| Compound | Symmetry | Theory | Result |
|---|---|---|---|
| orthorhombic Zr(SO4)2 | Pnma, #62 | r²SCAN shifted to the HSE06 gap | static refractive index n(0) 1.78; ε_∞ 3.16; n at 589 nm 1.80; optical anisotropy Δn in the long-wavelength limit 0.024; birefringence (λ = 589 nm) 0.026; Abbe number V_d 45 |
| triclinic lithium titanium oxide Li6Ti2O7 | P-1, #2 | r²SCAN shifted to the HSE06 gap | RI at 589 nm (vibration direction 45° from b) 1.96; 589 nm refractive index for polarization 43° off the c-axis 1.98; 589 nm refractive index along an indicatrix axis inclined at 22° to a 2.02 |